Simulation summary

formula; space group; case; method; result
Ni7Pd; P4/mmm, No. 123; -; phonons alone in PBEsol, with the spins held in order, at 300 K; "phonon-limited electrical resistivity at 300 K 2.17 uOhm cm; electronic mean free path ℓ (300 K, phonon scattering only) 60.7 nm"
AlBe4Co; P-6m2, No. 187; spin-orbit: if heavy; phonons alone in r²SCAN, at 300 K; "phonon-limited electrical resistivity at 300 K 17.57 uOhm cm; conduction-electron mean free path at 300 K calculated with r2SCAN plus any correction for spin-orbit interaction 42.4 nm"